Within LDA, ordered WS1.5Te0.25Se0.25 (Pm) (remark: doubtful: it includes the strain energy of another functional's geometry) is found to have an energy relative to the composition-weighted average of W2S3Te and W2S3Se in their R3m forms of -3.318 meV/atom.